DFT results

CsRb2TlCl4 [P2/m]
functional: r2SCAN meta-GGA
average nearest-neighbor distance at the 6-coordinate Rb site: 3.311 angstrom